## the reaction CC(O)O* → CO2* + C* on Ru(10-15)
r²SCAN+rVV10//rev-vdW-DF2 results
remark: not checked against measurements
ΔE_rxn (species adsorbed separately): 0.00 eV

## *SiH4 → *SiH3 + *H on Mo(110) predosed with oxygen to 10.7 atoms nm⁻², lateral cell area: 1.12 nm²
RPBE//rev-vdW-DF2 results
remark: not checked against measurements; an adsorbed state may be short-lived; it may split as it lands; the layer rearranges into a lower form than its reference; the layer rearranges into a higher form than its reference, and a lower one may exist; the layer has a lower arrangement that the search missed
ΔE_rxn (species adsorbed separately): -0.77 eV

## formation of cyclo[C(CHCH)CHCHCHCH]* and H* from cyclo[C(CHCH2)CHCHCHCH]* on the Rh(211) facet
optB88-vdW//rev-vdW-DF2 results
remark: not checked against measurements
ΔE_rxn (species adsorbed separately): 0.36 eV

## dehydrated amorphous SiO2 with 1.4 free OH groups per nm² and strained, exposed Si atoms, reaction Ge2H6 → GeH3* + GeH3* (opening one of the surface's Si-O bonds), slab cell with a surface area of 1.45 nm²
optB88-vdW//r²SCAN+rVV10 results
remark: not checked against measurements; one patch of a glass that a learned potential made; the slab has a lower form
reaction energy from the separated reactants to the adsorbed products: -0.70 eV